The reaction RuCpEt(CO)2 → Ru(C5H5)Et(CO)* + CO (RuCpEt(CO)2 = dicarbonyl(cyclopentadienyl)(ethyl)ruthenium) at a full inhibitor layer of bis(dimethylamino)dimethylsilane (bound by SiMe2(NMe2)2 + H* → SiC4H12N* + C2H7N; 2.1 per nm²) on amorphous SiO2 with 4.1 OH per nm² (1.45 nm² cell) was studied in HSE06-D3(BJ)//r²SCAN+rVV10 (remark: not checked against measurements; one patch of a glass that a learned potential made; the slab has a lower form), where its reaction energy (from the separated reactants to the adsorbed products) equals 1.85 eV and its reaction energy (from the separated reactants to the separated products) equals 2.03 eV. The reaction [C8H17S]* + HfCl4 → Cl* + [C8H17S]HfCl3* at a full inhibitor layer of 1-octanethiol (bound by OctSH → C8H17S* + ½ H2; 6.1 per nm²), less one molecule per cell, on bare W(110) surface (1.48 nm² cell) was studied in rev-vdW-DF2//r²SCAN+rVV10 (remark: not checked against measurements), where its reaction energy (from the separated reactants to the adsorbed products) equals 0.18 eV and its reaction energy (from the separated reactants to the separated products) equals 2.37 eV.